La on Hf's site next to Ta on Hf's site in HfZrO4 [Pc] (an ordered alloy) was studied in DFT-r2SCAN (remark: some electrons of La_Hf–Ta_Hf(-3) may be the host's own), where its E_b for La_Hf^{-1} + Ta_Hf^{-2} ⇌ (La_Hf-Ta_Hf)^{-3} (positive means attraction) equals 0.05 eV.

Within r2SCAN+U, fresnoite-type Ba2VSi2O8 (110) (outermost layer SiO, subsurface 2 O, from the bulk band edges) is found to have an ionization energy of 5.30 eV.